formula & symmetry & case & method & remark & result \\
\hline
HfZrO4 & Pc & Al on Hf's site next to N on O's site, polar orthorhombic phase, Hf and Zr in alternate (001) planes, charge +3, at a 3-fold site of O, C1 symmetry, local vibrational mode: the highest of 2 & DFT (r2SCAN) & - & proportion of the vibrational mode's kinetic energy localised on the nitrogen of the defect 0.58; fractional contribution to the kinetic energy of the mode from one oxygen atom located 1.34 Å from the defect nitrogen 0.26; fractional contribution to the kinetic energy of the mode from one oxygen atom located 1.35 Å from the defect nitrogen 0.15 \\
zinc-blende AlAs & F-43m, cubic & tellurium–carbon defect pair (Te_As–C_As), charge 0, Cs symmetry, local vibrational mode: the highest of 13 found about its light atoms, mainly a stretch of Al-C & DFT (r2SCAN) & further local modes may be missing & proportion of the vibrational mode's kinetic energy localised on the carbon of the defect 0.82; fractional contribution to the kinetic energy of the mode from one aluminum atom located 2.00 Å from the defect carbon 0.13; fractional contribution to the mode's kinetic energy from the larger contributor of 2 aluminum atoms 2.03 Å from the defect's carbon 0.02; kinetic energy distribution (KED) fraction for the more weakly contributing of 2 Al atoms located 2.03 Å from the defect C 0.02; displacement angle θ relative to ⟨111⟩ (defect C) 20 ° \\
wurtzite GaN & P63mc & Li on Ga's site, charge -2, C3v symmetry, local vibrational mode: the highest of 7, mostly of atoms other than the defect's Li, 2-fold degenerate & DFT (r2SCAN) & may lie within the host's longitudinal optical band & kinetic energy distribution (KED) fraction for the most strongly contributing of 3 N atoms located 2.02 Å from the defect Li 0.21; mode kinetic energy fraction on N at 2.02 Å from the defect Li atom (2nd highest value among 3 such neighbors) 0.18; mode kinetic energy fraction on N at 2.02 Å from the defect Li atom (3rd highest value among 3 such neighbors) 0.17; fractional contribution to the kinetic energy of the mode from one nitrogen atom located 2.03 Å from the defect lithium 0.14 \\
baddeleyite (ZrO2) & - & germanium–carbon defect pair (Ge_Zr–C_O), charge +4, at a 3-fold site of O, C1 symmetry, local vibrational mode: the 3rd highest of 3 & DFT (r2SCAN) & - & fractional contribution to the kinetic energy of the mode from one oxygen atom located 1.28 Å from the defect carbon 0.40; fractional contribution to the kinetic energy of the mode from one oxygen atom located 1.26 Å from the defect carbon 0.35; proportion of the vibrational mode's kinetic energy localised on the carbon of the defect 0.21 \\
β-Ga2O3 & C2/m, monoclinic & carbon–beryllium defect pair (C_O–Be_Ga), charge +1, at a 4-fold site of Ga, 4-fold site of Ga and a 3-fold site of O, C1 symmetry, local vibrational mode: the highest of 3, mainly a stretch of O-C & DFT (r2SCAN) & - & proportion of the vibrational mode's kinetic energy localised on the carbon of the defect 0.59; fractional contribution to the kinetic energy of the mode from one oxygen atom located 1.27 Å from the defect carbon 0.40 \\
cubic Sc2O3 & Ia-3, cubic & hydrogen–aluminum defect pair (H_i–Al_Sc), charge +1, C1 symmetry, local vibrational mode: the highest of 3, mainly a stretch of O-H & DFT (r2SCAN) & - & proportion of the vibrational mode's kinetic energy localised on the hydrogen of the defect 0.94; fractional contribution to the kinetic energy of the mode from one oxygen atom located 0.99 Å from the defect hydrogen 0.06; displacement angle θ relative to ⟨111⟩ (defect H) 12 ° \\
rutile GeO2 & - & nitrogen–aluminum defect pair (N_O–Al_Ge), charge +4, C1 symmetry, local vibrational mode: the 4th highest of 4 found about its light atoms, mainly a stretch of O-Al & DFT (r2SCAN) & the defect has a further local mode, which wasn't calculated; further local modes may be missing; may lie within the host's longitudinal optical band & fractional contribution to the kinetic energy of the mode from one oxygen atom located 1.74 Å from the defect aluminum 0.48; proportion of the vibrational mode's kinetic energy localised on the aluminum of the defect 0.16; fractional contribution to the kinetic energy of the mode from one oxygen atom located 1.75 Å from the defect aluminum 0.07 \\
hexagonal La2O3 & P-3m1, trigonal & yttrium–aluminum defect pair (Y_La–Al_La), charge 0, C1 but nearly Cs symmetry, local vibrational mode: the 2nd highest of 4, mostly of atoms other than the defect's Al & DFT (r2SCAN) & - & fractional contribution to the mode's kinetic energy from the larger contributor of 2 oxygen atoms 1.80 Å from the defect's aluminum 0.56; fractional contribution to the kinetic energy of the mode from one oxygen atom located 1.78 Å from the defect aluminum 0.16; proportion of the vibrational mode's kinetic energy localised on the aluminum of the defect 0.10; kinetic energy distribution (KED) fraction for the more weakly contributing of 2 O atoms located 1.80 Å from the defect Al 0.08; fractional contribution to the kinetic energy of the mode from one oxygen atom located 1.81 Å from the defect aluminum 0.07 \\
3C-SiC & F-43m, cubic & hydrogen–carbon defect pair (H_i–C_Si), 3C polytype, charge 0, C3v symmetry, local vibrational mode: the 4th highest of 5, mostly of atoms other than the defect's H and C, in a phonon gap & DFT (r2SCAN) & - & mode kinetic energy fraction on the largest contributor of the 3 C neighbors 1.58 Å from the defect's C 0.28; weight in the mode's kinetic energy distribution (KED) of a single C at 1.58 Å from the defect C, 2nd highest of 3 such atoms 0.26; fraction of the mode's kinetic energy on one C atom 1.58 Å from the defect C (3rd largest among 3 such atoms) 0.24 \\
zinc-blende InP & - & sulfur–beryllium defect pair (S_P–Be_In), charge 0, C3v symmetry, local vibrational mode: the 3rd highest of 6, mostly of atoms other than the defect's Be, 2-fold degenerate, in a phonon gap & DFT (r2SCAN) & - & fractional contribution to the kinetic energy of the mode from one sulfur atom located 2.41 Å from the defect beryllium 0.26; squared amplitude of the normalized mass-weighted eigenvector on a P atom 2.25 Å from the defect Be, largest of 3 such values 0.17; kinetic energy fraction of the mode localized on the 2nd largest contributor of the 3 P neighbors at 2.25 Å from the defect Be 0.16; fraction of the mode's kinetic energy on a P atom 2.25 Å from the defect's Be atom (3rd largest fraction among 3 such atoms) 0.15; proportion of the vibrational mode's kinetic energy localised on the beryllium of the defect 0.07 \\